Q: What does r2SCAN+rVV10 give for Ag2BeGeSe4(112) surface [I-42m] (remark: may be polar)?
A: The surface energy per unit area is 0.49 J m⁻².

Q: What does r2SCAN give for the (023) surface of ZrTi2S [Cmcm]?
A: The surface energy per unit area is 1.98 J m⁻².

Task: estimate the PBEsol result for Hf2TiSi2(211) surface [P4/mbm].
Answer: surface energy per unit area 2.21 J m⁻²

Task: estimate the r2SCAN+rVV10 result for TiNi2Cu(121) surface [Pmmn] (no spin).
Answer: surface energy per unit area 2.60 J m⁻²